Simulation summary

compound	symmetry	case	functional	remark	surface formation energy [J/m²]
MgTl2Cl4	C2/m	(001) face, film thickness 15.1 Å	PET-MAD-S 1.6 (machine-learned potential)	-	0.1
Zr5FePt2	Pbam	(100) face, film thickness 3.6 Å	N12	doubtful: it includes the strain energy of another functional's geometry	1.7